Q: What does HSE give for CuInSi2O6 in R3 (+1% (0001) biaxial strain, out-of-plane dimension fixed) (remark: doubtful)?
A: The orientationally averaged effective hole mass (harmonic average) is 3.613 m_0.